DFT results

crystal & symmetry & system & theory & remark & result \\
\hline
ordered W$_{0.5}$Mo$_{0.5}$O$_3$ & Pmn2$_1$ & sheet, 1 layer & rVV10 & - & cleavage energy E$_{cl}$ 0.4 J/m² \\
TaFeSb & I$\bar{4}$m2 & V$_\text{Ta}$[0], under -0.5% of biaxial strain in the (001) plane (on the ordered crystal's own axes), 24-atom cell & DFT-PBEsol & - & mean outward relaxation of the nearest neighbours around the defect 0.025 Å; maximum displacement of a host atom from its unrelaxed position 0.026 Å \\
(110)-oriented RuCoGa$_2$ surface & P4/mmm & 6.2 Å film & DFT (LDA) & - & average nearest-neighbor distance 2.451 Å; distance between the top and bottom atomic planes of the slab 4.318 Å; shortest interatomic distance 2.363 Å \\
Ni (nickel) & - & (001) slab, 3.5 Å film & DFT-PBE & - & N(E) within ~0.2 eV of E$_F$ 1.725 states/eV per atom; spin polarization ratio near the Fermi energy -78.34 %; largest local magnetic moment (spin contribution) 0.774 μ_B \\
WHfS$_2$Te$_2$ & P$\bar{6}$m2 & - & rev-vdW-DF2 & - & N(E) within ~0.4 eV of E$_F$ 0.412 states/eV per atom \\
In3Al3P2As4 & C222 & - & DFT (r2SCAN) & doubtful: it includes the strain energy of another functional's geometry & formation energy -0.5 eV/atom \\
PdSi (palladium monosilicide) & Pmmn & (001) slab, 20.0 Å film & PET-OMAD-S (machine-learned potential) & - & surface energy σ 1.2 J/m² \\
CoB$_4$ (cobalt tetraboride) & Pnnm & (010) slab, 5.3 Å film & SevenNet-0 (machine-learned potential) & - & surface energy σ 3.3 J/m² \\
Al2AsBi & P3m1 & (11-20) surface, 6.4 Å film & DFT-PBE & - & electron affinity χ 4.3 eV \\
GeSi3O8 & Cmmm & neutral Si vacancy (site 1 of 2), 24-atom cell & DFT-PBE & - & mean outward relaxation of the nearest neighbours around the defect 0.126 Å; maximum displacement of a host atom from its unrelaxed position 0.173 Å \\
AgAl$_3$ & P4/mmm & Al$_\text{i}$[0], under -1% of biaxial strain in the (001) plane, 32-atom cell, Ag-rich & DFT-PBE & - & E$_{form}$ 2.7 eV \\
(110)-oriented ordered Ge$_{0.5}$Si$_{0.5}$O$_2$ surface & I4$_1$md & 4.4 Å film & CHGNet 0.3.0 (machine-learned potential) & - & surface energy σ 0.6 J/m² \\